Computed values

ZrNb2C3 (P-3m1) | DFT (r2SCAN) | energy of formation: -0.78 eV/atom
2H-YCuO₂ | r2SCAN+U+rVV10 | energy of formation: -2.66 eV/atom
Hf3C2Sb (P63/mmc) | DFT (r2SCAN) | energy of formation: -0.94 eV/atom
tetragonal AgInI₄ (No. 82) | r2SCAN+rVV10 | energy of formation: -0.50 eV/atom
rhombohedral CeThN₂ (No. 166) | DFT (r2SCAN) | energy of formation: -1.73 eV/atom
Sb2Te3 (Pnma) | r2SCAN+rVV10 | energy of formation: -0.10 eV/atom; vs experiment: Sb2Te3 (rhombohedral, R-3m): formation enthalpy = -0.117 eV/atom (298 K)
V5GaC2 (Amm2) | DFT (r2SCAN) | energy of formation: -0.44 eV/atom
orthorhombic CoPt₃O₆ (No. 65) | hybrid DFT (HSE06) | energy of formation: -0.74 eV/atom
cubic Ti₃Co₅ (No. 229) | DFT (r2SCAN) | energy of formation: -0.24 eV/atom
BiSb3Se6 (P21/m) | r2SCAN+rVV10 | energy of formation: -0.30 eV/atom
Heusler ScPd₂Sn (No. 225) | r2SCAN+rVV10 | energy of formation: -0.91 eV/atom
body-centered cubic V | DFT (r2SCAN) | energy of formation: 0.00 eV/atom